First-principles data

crystal & case & functional & remark & result \\
\hline
SiO2 on the polar faces of 4H-SiC (model 3) & Si atom (bonded to 4 C at 1.85 to 1.90 Å; 3.6 Å from the defect's centre; 5.8 Å into the 4H-SiC from the interface at the Si face (0001) of 4H-SiC) at interstitial H (charge -1; 7.0 Å into the 4H-SiC from the interface at the C face (000-1) of 4H-SiC) in a stack & PBEsol ΔSCF on HSE06 geometries & atoms' shifts narrowly missed their lab check; one small model of the interface; the frozen core made Si's shifts 12% too large in test molecules & XPS binding-energy shift of Si 2p from the same atom's defect-free value -0.38 eV; Si 2p ΔBE, initial-state part (with defect minus without, same atom) -0.38 eV; final-state contribution to the Si 2p core-level shift relative to the same atom without the defect 0.00 eV \\
α-cristobalite SiO2(101) surface with 4.9 single silanol groups/nm² & reaction O-SiH2(NHtBu)* + NH2 → O-SiH(NHtBu)* + NH3 (hydrogen abstraction by a radical; following O-H* + SiH2(NHtBu)2 → O-SiH2(NHtBu)* + tBuNH2; the grafted Si is bonded to one O of the surface), 1.63 nm² cell & transition-state theory on r2SCAN+rVV10 & not checked against measurements; depends by tenths of an eV on whether the radical is hydrogen-bonded; depends on whether the radical takes a hydrogen bond & base-10 logarithm of the forward reaction rate (s⁻¹ per vacant site) for the gaseous reactant at 1 Torr and 100 °C 4.2; base-10 logarithm of the forward reaction rate (s⁻¹ per vacant site) for the gaseous reactant at 1 Torr and 200 °C 4.1; base-10 logarithm of the forward reaction rate (s⁻¹ per vacant site) for the gaseous reactant at 1 Torr and 300 °C 4.1; base-10 logarithm of the forward reaction rate (s⁻¹ per vacant site) for the gaseous reactant at 1 Torr and 400 °C 4.1; log10 surface reaction rate constant (s⁻¹, from the adsorbed state, 100 °C) 8.1; log10 surface reaction rate constant (s⁻¹, from the adsorbed state, 200 °C) 9.2 \\
amorphous In-Ga-Zn oxide (In:Ga:Zn = 2:3:1) & O atom (bonded to 1 In, 1 Ga and 2 Zn; 3.19 Å from the defect) at interstitial H (charge -1; as a hydroxyl; nearest metals Ga at 2.4 Å, Ga at 2.8 Å, Zn at 2.8 Å, In at 2.9 Å and In at 3.1 Å) & HSE06 on r2SCAN geometries & such values missed their lab check; a learned potential made the glass; it may ionize in a larger cell; metals trap two of the electrons, and in HSE06 such forms are almost never as stable as charge +1; includes a lasting rearrangement of the glass & C_Q(¹⁷O) -5.09 MHz \\
amorphous In-Ga-Zn oxide (In:Ga:Zn = 1:1:2) & Zn atom (bonded to 3 O and 1 H; to 4 O without the defect; 1.68 Å from the defect) at an O vacancy holding two H (charge 0; as two H on metals; the missing O was bonded to 1 In, 1 Ga and 2 Zn; nearest metals In at 2.1 Å, Zn at 2.1 Å, Zn at 2.1 Å, Ga at 2.5 Å and Zn at 3.4 Å) & DFT-r2SCAN & such values missed their lab check; a learned potential made the glass & ⁶⁷Zn quadrupolar coupling constant C_Q 8.4 MHz; EFG asymmetry parameter η 0.89 \\